Simulation summary

[PBE] AlN₄ScY₂ [R3m, no. 160], neutral vacancy on the Sc sublattice, 32-atom cell, from the pure elements (remark: doubtful: it includes the strain energy of another functional's geometry): E_f = 9.37 eV
[MACE-MPA-0 (machine-learned potential)] ScAlO3 [R3c], neutral H interstitial, 70-atom cell, from the pure elements: E_f = 0.35 eV
[PET-OMat-S (machine-learned potential)] Al, neutral vacancy, 36-atom cell, from the pure elements: E_f = 0.53 eV [expt.: Al (Fm-3m): vacancy formation energy = 0.66 eV (recommended monovacancy formation enthalpy)]
[PBEsol] ordered AlP₀.₅As₀.₅ [R3m, no. 160], neutral vacancy on the Al sublattice (next to 1 As and 3 P), 28-atom cell, from the pure elements (remark: doubtful): E_f = 4.93 eV
[r2SCAN] AgAl [Pmmn, no. 59], neutral H interstitial, under -1.2% of biaxial strain in the (010) plane, 32-atom cell, Ag-rich (remark: doubtful: it includes the strain energy of another functional's geometry): E_f = 0.84 eV
[PBE] SSe₃Te₂Zn₆ [P3m1, no. 156], neutral vacancy on the Te sublattice (site 1 of 2), 36-atom cell, from the pure elements: E_f = 2.41 eV
[PET-OMat-S (machine-learned potential)] Ru2Si [Pnma], neutral Ru-on-Si antisite, 24-atom cell, Ru-rich: E_f = 0.71 eV
[rev-vdW-DF2] Sc2Ge2Te5 [P-3m1], neutral Te vacancy (next to 3 Ge and 3 Sc), 36-atom cell, from the pure elements: E_f = 2.49 eV
[LDA] AlC₂InTi₆ [P4/mmm, no. 123], neutral vacancy on the Ti sublattice (site 2 of 3), 30-atom cell, from the pure elements (remark: doubtful: it includes the strain energy of another functional's geometry): E_f = 3.41 eV
[PET-OMAD-S (machine-learned potential)] Ag₂As₂Ba [I4/mmm, no. 139], neutral vacancy on the Ba sublattice, 25-atom cell, from the pure elements: E_f = 3.49 eV
[PBE] ordered AlAs₀.₅Sb₀.₅ [R3m, no. 160], neutral vacancy on the Sb sublattice, 28-atom cell, from the pure elements: E_f = 2.91 eV
[PBEsol] ordered PbSe₀.₅Te₀.₅ [P1, no. 1], neutral vacancy on the Pb sublattice (site 6 of 6), 24-atom cell, from the pure elements: E_f = 2.06 eV
[PBE] ordered Ge₀.₅Si₂.₅N₄ [Pm, no. 6], neutral interstitial Si, 28-atom cell, from the pure elements: E_f = 6.04 eV
[PBEsol] TiNb2MoN4 [P-3m1], neutral Mo vacancy, 32-atom cell, from the pure elements: E_f = 1.87 eV
[LAK] rock salt SbY, neutral vacancy on the Sb sublattice, 32-atom cell, Y-rich (remark: doubtful: it includes the strain energy of another functional's geometry): E_f = 0.47 eV
[PBE] ordered Ga₀.₅Al₀.₅P [R3m, no. 160], neutral Ga on the P site (next to 1 Al and 3 Ga), 28-atom cell, from the pure elements: E_f = 2.96 eV